At the GGA-PBEsol level, an NbOI2-type monolayer of NbOClBr (Cl and Br on alternate bridges, with the metals paired across Cl) (in a form with no polar shift, on its own relaxed lattice) (remark: not checked against measurements) shows an energy relative to the polar phase of 12.14 meV per 8-atom cell.